Simulation summary

With r2SCAN meta-GGA, we obtain for tetragonal Sr<sub>3</sub>GeO<sub>5</sub> in #130 (at 300 K) a lattice thermal conductivity of 2.3 W m⁻¹ K⁻¹, an isotopically pure lattice thermal conductivity of 2.3 W m⁻¹ K⁻¹, a lattice thermal conductivity at a crystallite size of 100 nm of 2.0 W m⁻¹ K⁻¹, a lattice thermal diffusivity α<sub>L</sub> of 1.0 mm²/s, a C<sub>V</sub> per unit volume of 2.21 MJ/(m³ K) and an anharmonic phonon linewidth as a percentage of phonon frequency (weighted by heat capacity) of 3.6.
Calculations on orthorhombic strontium thioaluminate (SrAl<sub>2</sub>S<sub>4</sub>) in #70 (at 600 K) with r2SCAN meta-GGA yield a lattice thermal conductivity of 1.7 W m⁻¹ K⁻¹, an isotopically pure lattice thermal conductivity of 1.7 W m⁻¹ K⁻¹, a lattice thermal conductivity at a crystallite size of 100 nm of 1.3 W m⁻¹ K⁻¹, a lattice thermal diffusivity α<sub>L</sub> of 0.99 mm²/s, a C<sub>V</sub> per unit volume of 1.69 MJ/(m³ K) and an anharmonic phonon linewidth as a percentage of phonon frequency (weighted by heat capacity) of 3.1.
With r2SCAN+rVV10, we obtain for 2H-lanthanum dibromide (at 600 K) a lattice thermal conductivity of 2.1 W m⁻¹ K⁻¹, an isotopically pure lattice thermal conductivity of 2.1 W m⁻¹ K⁻¹, a lattice thermal conductivity at a crystallite size of 100 nm of 1.6 W m⁻¹ K⁻¹, a lattice thermal diffusivity α<sub>L</sub> of 1.7 mm²/s, a C<sub>V</sub> per unit volume of 1.23 MJ/(m³ K) and an anharmonic phonon linewidth as a percentage of phonon frequency (weighted by heat capacity) of 2.3.
With r2SCAN+rVV10, we obtain for Mg3CdTe4 in P-43m (at 300 K) a lattice thermal conductivity of 6.6 W m⁻¹ K⁻¹, an isotopically pure lattice thermal conductivity of 6.7 W m⁻¹ K⁻¹, a lattice thermal conductivity at a crystallite size of 100 nm of 3.0 W m⁻¹ K⁻¹, a lattice thermal diffusivity α<sub>L</sub> of 5.6 mm²/s, a C<sub>V</sub> per unit volume of 1.17 MJ/(m³ K) and an anharmonic phonon linewidth as a percentage of phonon frequency (weighted by heat capacity) of 1.1.
Calculations on orthorhombic AlBS<sub>3</sub> in #36 (at 300 K) with r2SCAN+rVV10 yield a lattice thermal conductivity of 19 W m⁻¹ K⁻¹, an isotopically pure lattice thermal conductivity of 19 W m⁻¹ K⁻¹, a lattice thermal conductivity at a crystallite size of 100 nm of 10 W m⁻¹ K⁻¹, a lattice thermal diffusivity α<sub>L</sub> of 9.8 mm²/s, a C<sub>V</sub> per unit volume of 1.94 MJ/(m³ K) and an anharmonic phonon linewidth as a percentage of phonon frequency (weighted by heat capacity) of 0.97.
With r2SCAN meta-GGA, we obtain for GdB3O6 in C2/c (at 600 K) a lattice thermal conductivity of 2.8 W m⁻¹ K⁻¹, an isotopically pure lattice thermal conductivity of 2.8 W m⁻¹ K⁻¹, a lattice thermal conductivity at a crystallite size of 100 nm of 2.7 W m⁻¹ K⁻¹, a lattice thermal diffusivity α<sub>L</sub> of 0.81 mm²/s, a C<sub>V</sub> per unit volume of 3.43 MJ/(m³ K) and an anharmonic phonon linewidth as a percentage of phonon frequency (weighted by heat capacity) of 4.8.
Calculations on tetragonal Ga<sub>2</sub>SbAs in #122 (at 300 K) with r2SCAN+rVV10 yield a lattice thermal conductivity of 22 W m⁻¹ K⁻¹, an isotopically pure lattice thermal conductivity of 22 W m⁻¹ K⁻¹, a lattice thermal conductivity at a crystallite size of 100 nm of 8.6 W m⁻¹ K⁻¹, a lattice thermal diffusivity α<sub>L</sub> of 14 mm²/s, a C<sub>V</sub> per unit volume of 1.54 MJ/(m³ K) and an anharmonic phonon linewidth as a percentage of phonon frequency (weighted by heat capacity) of 0.50.
With r2SCAN meta-GGA, we obtain for tetragonal BiPtScO<sub>6</sub> in #102 (at 300 K) an a-axis phonon thermal conductivity κ<sub>ph</sub> of 13 W m⁻¹ K⁻¹, a lattice thermal conductivity along [010] of 13 W m⁻¹ K⁻¹ and a phonon thermal conductivity parallel to c of 14 W m⁻¹ K⁻¹.